| formula | symmetry | case | method | remark | ΔHf [eV/atom] |
|---|---|---|---|---|---|
| MnPt₄Fe₅ | P4/m | - | PBEsol | doubtful | -0.12 |
| Fe2Co2Al3Si | P4mm | - | PBEsol | - | -0.57 |
| PtAg3 | Pm-3m | - | PET-OMAD-S (machine-learned potential) | - | 0.02 |
| Si₆H₂₂N₂O₆P₂ | P2₁/c | - | HSE06+D3(BJ) | doubtful: it includes the strain energy of another functional's geometry | -0.56 |
| Sc₂NiGa | P4/mmm | - | MS-B86bl | - | -0.57 |
| Ba2FeTaO6 | Fm-3m | P4/mmm order with 100% unlike pairs | PBEsol | not the ground state | -2.63 |
| SrTl₂As₂ | R3̄m | - | SevenNet-l3i5 (machine-learned potential) | - | -0.45 |
| NaAc₂FeSe₆ | Fm3̄m | - | PET-OMat-S (machine-learned potential) | - | -1.00 |
| RbGaBr₆ | P1 | - | WC | doubtful: it includes the strain energy of another functional's geometry | -1.04 |
| ordered Sn₀.₁₈₇₅Ge₀.₄₃₇₅Si₀.₃₇₅ | R3m | - | PBEsol | - | 0.08 |
| Sr₂ScTaO₆ | P4/mmm | - | PBEsol | - | -3.24 |
| BaAg₂HfTeS₂Se | P1 | - | PBEsol | - | -0.98 |
| Ni6Cu2SnPb11 | Pm | - | MACE-MPA-0 (machine-learned potential) | - | 0.10 |
| Nb₄B₂TiSe | P6̄m2 | - | MS-PBEl | doubtful: it includes the strain energy of another functional's geometry | -0.42 |
| RbBrI₆ | R3̄m | - | HSE06 | doubtful: it includes the strain energy of another functional's geometry | -0.54 |
| W2CrMn | Fm-3m | - | SCAN | - | 0.12 |
| VNiBi | P6₃/mmc | - | r²SCAN | not the ground state; doubtful | 0.22 |
| Ti₂TaOs | P4/mmm | - | LAK | doubtful: it includes the strain energy of another functional's geometry | -0.41 |
| CoRhAl | F4̄3m | - | PET-OMat-S (machine-learned potential) | - | -0.08 |
| barium antimonate | C2/c | - | rSCAN | doubtful: it includes the strain energy of another functional's geometry | -2.11 |
| V5CoSi2 | P-4m2 | - | LAK | doubtful: it includes the strain energy of another functional's geometry | -0.41 |
| NbNi₂ | Immm | - | BLYP | doubtful: it includes the strain energy of another functional's geometry | -0.20 |
| Rb2Li4UO6 | P-3m1 | - | r²SCAN+D3(BJ)-ATM | - | -2.33 |
| Fe2In3 | P-3m1 | - | PBEsol | - | 0.12 |